{"compound": "B1 SiC", "method": "GFN1-xTB (tight binding)", "calculated band gap [eV]": 3.29, "experimental value": "SiC (phase not stated): band gap 3.0 eV (298 K)"}
{"compound": "Al2AsP", "space_group": "P3m1", "method": "GW (G0W0 from PBE)", "calculated band gap [eV]": 2.37}